Within derived from the RPA on formation and cohesion (on r²SCAN's orbitals), Sc$_{2}$In intermetallic [No. 194] is found to have a compound formation energy per indium atom in the random phase approximation of -1.16 eV. Pd$_{7}$In$_{5}$ intermetallic [No. 71] was studied in derived from the RPA on formation and cohesion (on r²SCAN's orbitals), where its compound formation energy per indium atom in the random phase approximation equals -1.42 eV.